Computed values

Ru(cyclo[CH2CHCHCHCHCH])(CO)3 adsorbed on Ru(0001) precovered with 7.5 CO per nm² (cell cross-section 1.59 nm^2) was studied in rev-vdW-DF2 (remark: this method missed its lab check on clean surfaces; an adsorbed state may be short-lived; it binds differently on the clean surface), where its adsorption energy relative to that on the clean surface (positive = destabilized) equals 0.75 eV.
Within RPBE//rev-vdW-DF2, hydrogen adatom on C₆H₆-precovered molybdenum (110) (1.1 × 10¹⁴ C₆H₆ per cm²) (cell cross-section 1.75 nm^2) (remark: the same calculation in rev-vdW-DF2 missed its lab check on clean surfaces; the clean surface's cell may differ in width) is found to have an adsorption energy relative to that on the clean surface (positive = destabilized) of -0.01 eV.